First-principles data

We ran r²SCAN on Ba1 F1 S2 Sc1 (P4/mmm) and found that its principal EFG component V_zz at the F site is 5.43 ×10²¹ V/m² and its EFG asymmetry parameter η at the F site is 0.00.